According to the study of a defect in HSE06 (on r2SCAN's structures), a F(O) center in sodium orthosilicate (space group C2/c) has a donor level below the conduction-band bottom, by HSE06 of 0.58 eV, a defect's acceptor level by HSE06, above the valence-band top of 4.33 eV and a defect's deepest level by HSE06, from the nearer band edge of 0.58 eV.